ordered Ti0.5Zr0.5O2 in R-3m, under an applied pressure of 10 GPa
functional: rigid-ion Morse (force field)
average volume per atom: 10.2 A^3/atom

wurtzite ZnS in P63mc, input structure: wurtzite (B4)
functional: HSE06@PBE
theoretical band gap Eg: 3.49 eV
expt.: band gap 3.91 eV (2H, 2 K, gap at Gamma)